{"formula": "Cu3AsSe2S2", "sg": "Pmn21", "xc": "r2SCAN", "ρ_calc [g cm⁻³]": 5.14, "ΔE vs. competing phases [meV per atom]": 37, "crystal binding energy relative to isolated atoms [eV atom⁻¹]": 3.41}
{"formula": "LiCl", "sg": "Fm-3m", "case": "temperature: 300", "xc": "Boltzmann equation in PET-MAD, on a structure that the potential relaxed and DFT didn't", "phonon ⟨Γ/ω⟩ at 300 K (MLIP, BTE) [%]": 18.50}
{"formula": "AgAuO2", "sg": "C2/m", "xc": "r2SCAN", "net spin moment [μ_B/atom]": 0.00}
{"formula": "Ba2Ga6O11", "sg": "Pnnm", "xc": "PBE0", "remark": "without LO-TO splitting", "highest optical phonon frequency at Γ [cm-1]": 814}
{"formula": "PbAl2S4", "sg": "I422", "xc": "HSE06", "calculated bandgap [eV]": 3.02}
{"formula": "Ga3AlN4", "sg": "Pm", "case": "temperature: 300, mass of: N, mass: 70.0", "xc": "Boltzmann equation in r²SCAN+rVV10, with N's mass set to 70", "directionally averaged κL at 300 K from the r2SCAN phonon BTE with one element's mass altered [W/m-K]": 114.52, "maximum directional κL at 300 K from the r2SCAN phonon Boltzmann transport equation with one element's mass modified [W/m-K]": 129.94, "lattice thermal conductivity along the least conductive direction at 300 K (BTE, r2SCAN, one element's atomic mass modified) [W/m-K]": 106.38, "ratio of maximum to minimum directional lattice thermal conductivity at 300 K from the Boltzmann transport equation with r2SCAN and an altered atomic mass for one element": 1.22, "orientationally averaged lattice thermal conductivity κl at 300 K with monoisotopic elements and mass substitution on one species (Peierls–Boltzmann equation, r2SCAN) [W/m-K]": 117.89, "mean relative phonon linewidth at 300 K (BTE, r2SCAN, one element's mass changed) [%]": 0.21}
{"formula": "SrAg2Si2", "sg": "I4/mmm", "xc": "r2SCAN", "Drude plasma frequency calculated with r2SCAN [eV]": 5.36, "ρ(300 K) for 8 nm × 8 nm wire from r2SCAN [μΩ-cm]": 21.8, "r2SCAN electron-phonon resistivity at 77 K in the Ziman approximation [μΩ-cm]": 1.43, "electron mean free time in the Drude model at 300 K [fs]": 16.8, "r2SCAN relative temperature coefficient of the electron-phonon resistivity, d(ln ρ)/dT, at 300 K [% per K]": 0.377, "ρ_max/ρ_min over crystal directions in r2SCAN": 1.58}
{"formula": "Li5ScO4", "sg": "Pbca", "xc": "r2SCAN", "E_f [eV atom⁻¹]": -2.42}